Computed values

Pt(111)-supported Pt3Sn with an applied strain of −1% at 150 °C; RPBE adsorption energies and vibrations in a desorption rate by detailed balance; desorption temperature (Td): 282 K
Ir(111)-supported Pt3Pd with an applied strain of +0.8% at 90 °C; RPBE adsorption energies and vibrations in a desorption rate by detailed balance; desorption temperature (Td): 316 K